Simulation summary

compound, symmetry, functional, hole deformation potential [eV]
AlCuSSe, I212121, "strained cells' levels (r2SCAN, without spin-orbit coupling)", 0.6
Al2Te3, Cc, "strained cells' levels (r2SCAN, without spin-orbit coupling)", 1.2